Simulation summary

Experiment gives Ba3Cr2O8 (hexagonal, R-3m) a density of 5.25 g/cm³ (298 K). With r2SCAN+U, we obtain for Ba3Cr2O8 in C2 a shear modulus of 34.9 GPa, a Young's modulus E of 91.3 GPa, a lateral contraction ratio ν of 0.31, a theoretical density of 5.24 g cm⁻³, a bulk modulus of elasticity of 77.8 GPa and a universal elastic anisotropy index of 0.28.

Calculations on scandium zirconium nitride (Sc$_{3}$Zr$_{5}$N$_{8}$) in R$\bar{3}$m, #166 with r²SCAN yield a shear modulus of 173 GPa, a Young's modulus E of 420 GPa, a lateral contraction ratio ν of 0.21, a theoretical density of 6.19 g cm⁻³, a bulk modulus of elasticity of 244 GPa and a universal elastic anisotropy index of 0.04.

With r²SCAN, we obtain for the Hf-Ni-Sn compound Hf$_{2}$Ni$_{3}$Sn$_{2}$ in R3m, #160 a shear modulus of 56.9 GPa, a Young's modulus E of 152 GPa, a lateral contraction ratio ν of 0.33, a theoretical density of 10.9 g cm⁻³, a bulk modulus of elasticity of 149 GPa and a universal elastic anisotropy index of 0.67.

With r²SCAN, we obtain for TmVO4 in I41/a a shear modulus of 68.4 GPa, a Young's modulus E of 181 GPa, a lateral contraction ratio ν of 0.32, a theoretical density of 6.94 g cm⁻³, a bulk modulus of elasticity of 167 GPa and a universal elastic anisotropy index of 0.45.

Calculations on vanadium rhodium carbide (V$_{2}$RhC) in P6$_{3}$/mmc, #194 with r²SCAN yield a shear modulus of 112 GPa, a Young's modulus E of 294 GPa, a lateral contraction ratio ν of 0.31, a theoretical density of 7.92 g cm⁻³, a bulk modulus of elasticity of 259 GPa and a universal elastic anisotropy index of 0.26.

With r²SCAN, we obtain for Nb5Ru10ZnB4 in P4/m, no. 83 a shear modulus of 145 GPa, a Young's modulus E of 371 GPa, a lateral contraction ratio ν of 0.28, a theoretical density of 10.1 g cm⁻³, a bulk modulus of elasticity of 278 GPa and a universal elastic anisotropy index of 0.02.

With r2SCAN+rVV10, we obtain for CrTi2S6 in C2/m a shear modulus of 18.2 GPa, a Young's modulus E of 47.5 GPa, a lateral contraction ratio ν of 0.30, a theoretical density of 3.27 g cm⁻³, a bulk modulus of elasticity of 32.0 GPa and a universal elastic anisotropy index of 9.4.

With r²SCAN, we obtain for Cu$_{2}$Mg$_{3}$(AsO$_{4}$)$_{3}$ in C2/c, #15 a shear modulus of 50.2 GPa, a Young's modulus E of 132 GPa, a lateral contraction ratio ν of 0.31, a theoretical density of 4.32 g cm⁻³, a bulk modulus of elasticity of 116 GPa and a universal elastic anisotropy index of 1.2.

With r²SCAN, we obtain for hafnium titanium oxide (HfTi$_{2}$O$_{6}$) in C2/m, #12 a shear modulus of 77.6 GPa, a Young's modulus E of 203 GPa, a lateral contraction ratio ν of 0.31, a theoretical density of 5.95 g cm⁻³, a bulk modulus of elasticity of 164 GPa and a universal elastic anisotropy index of 1.4.

Calculations on LaRu$_{2}$GeP in I4mm, #107 with r²SCAN yield a shear modulus of 81.4 GPa, a Young's modulus E of 201 GPa, a lateral contraction ratio ν of 0.23, a theoretical density of 8.23 g cm⁻³, a bulk modulus of elasticity of 117 GPa and a universal elastic anisotropy index of 0.66.

Calculations on Mg3Rh4Zn in R-3m with r²SCAN yield a shear modulus of 69.6 GPa, a Young's modulus E of 179 GPa, a lateral contraction ratio ν of 0.29, a theoretical density of 7.97 g cm⁻³, a bulk modulus of elasticity of 142 GPa and a universal elastic anisotropy index of 0.37.

With r²SCAN, we obtain for Pd25Ge9 in P-3 a shear modulus of 36.5 GPa, a Young's modulus E of 102 GPa, a lateral contraction ratio ν of 0.40, a theoretical density of 10.9 g cm⁻³, a bulk modulus of elasticity of 170 GPa and a universal elastic anisotropy index of 0.11.

Calculations on silver scandium fluoride (Ag$_{6}$ScF$_{12}$) in R$\bar{3}$, #148 with r²SCAN yield a shear modulus of 14.7 GPa, a Young's modulus E of 41.0 GPa, a lateral contraction ratio ν of 0.39, a theoretical density of 5.46 g cm⁻³, a bulk modulus of elasticity of 62.0 GPa and a universal elastic anisotropy index of 0.33.

Calculations on silver copper aluminum telluride (Ag$_{2}$CuAlTe$_{4}$) in I$\bar{4}$, #82 with r2SCAN+rVV10 yield a shear modulus of 4.8 GPa, a Young's modulus E of 13.9 GPa, a lateral contraction ratio ν of 0.46, a theoretical density of 5.89 g cm⁻³, a bulk modulus of elasticity of 53.2 GPa and a universal elastic anisotropy index of 12.

With r²SCAN, we obtain for the Ru-Pt-Ga compound RuPtGa$_{2}$ in P4/mmm, #123 a shear modulus of 65.8 GPa, a Young's modulus E of 179 GPa, a lateral contraction ratio ν of 0.36, a theoretical density of 12.9 g cm⁻³, a bulk modulus of elasticity of 213 GPa and a universal elastic anisotropy index of 0.37.

With r²SCAN, we obtain for platinum gallium silicide (PtGaSi) in P4/nmm, #129 a shear modulus of 21.0 GPa, a Young's modulus E of 60.1 GPa, a lateral contraction ratio ν of 0.43, a theoretical density of 9.75 g cm⁻³, a bulk modulus of elasticity of 142 GPa and a universal elastic anisotropy index of 1.1.